Simulation summary

According to r2SCAN on r2SCAN+rVV10 geometries, a free-standing (101) film of 12 cation layers cut from polar orthorhombic (Pca21) HfO2 (polar axis c, with 1 × (F⁻ added on the positive face and O replaced by F on the negative face) per 36 Å² cell) (remark: not checked against measurements) has a surface formation energy (mean of both faces, relative to the crystal and free HF and H2O at 0 K) of 1.1 J m⁻², an excess energy over the bulk monoclinic (P21/c) polymorph and free HF and H2O molecules at 0 K of 275.6 meV per cation, an energy of the parent bulk crystal relative to the bulk monoclinic (P21/c) phase of 61.7 meV per cation, an energy change relative to the clean slab per surface charge pair added, with HF uptake and H2O release (negative if favourable) of -5.010 eV and a vacuum level offset ΔE_vac (positive polar face minus negative polar face) of -0.41 eV.
At the r2SCAN+rVV10 level, a substrate-free Hf0.5Zr0.5O2 film 8 cation layers thick, cut parallel to the (111) plane of the monoclinic P21/c crystal (alternating Hf and Zr planes, in-plane lattice parameters relaxed, as-cut areas used, clean surfaces) (remark: not checked against measurements) shows a surface formation energy (mean of both faces) of 1.6 J m⁻², a relative energy ΔE referenced to monoclinic P21/c bulk of 307.3 meV per cation and an absolute value of the vacuum-level discontinuity across the film of 0.03 eV.